Task: estimate the ωB97X-D3(BJ) result for gaseous Ru(C2H4)(CO)4⁻ (doublet, in loosely held pieces, anion of: tetracarbonyl(ethylene)ruthenium).
Answer: Hirshfeld charge on the Ru atom 0.08 e and Hirshfeld spin population on the Ru atom 0.29